Crystal & Space group & Theory & Result \\
\hline
InCuO3 & P6_3/mmc & DFT (r2SCAN) & formation energy -1.17 eV per atom \\
Sn10RhGe4SbO32 & F222 & hybrid DFT (HSE06) & net magnetic moment 0.00 μB per atom \\